non-ferroelectric orthorhombic HfO2 with Pbcn symmetry, on a (001) polar-phase template at -2% epitaxial strain, each phase in its own minimum-energy orientation; r2SCAN+rVV10 (remark: not checked against measurements); ΔE vs. polar Pca21 film 29.4 meV per formula unit